## free-standing (100) slab of antipolar orthorhombic (Pbca) ZrO2 with 6 cation layers, indexed on a 10.1 × 5.3 × 5.1 Å cell, with 2 × (O replaced by NH) on each face per 27 Å² cell
r²SCAN+rVV10 results
remark: not checked against measurements; sensitive to the arrangement of H; the k-mesh can miss a band edge
average ionization potential of the two surfaces: 5.61 eV
EA (average of both surfaces): 1.94 eV
calculated energy band gap (counting any surface states): 3.7 eV

## slab model of the orthorhombic Pca21 Hf0.5Zr0.5O2 (010) surface (free-standing, 5 cation layers), polar axis c, Hf and Zr in alternate planes, bare
r²SCAN+rVV10 results
remark: the same calculation in HSE06 missed its lab check; the k-mesh can miss a band edge
bulk-based ionization potential (IP) of the surface with higher E_vac: 8.06 eV
ionization energy from the bulk VBM at the surface with the lower vacuum level: 7.75 eV

## freestanding (001)-oriented nonpolar Pbcn HfO2 thin film with a thickness of 6 cation layers, indexed on a 4.9 × 5.7 × 5.2 Å cell, with 1 H2O taken up on each face per 28 Å² cell
HSE06 on r²SCAN+rVV10 geometries results
remark: this method missed its lab check; sensitive to the arrangement of H; the k-mesh can miss a band edge
E_vac − E_VBM(bulk) averaged over both surfaces: 7.53 eV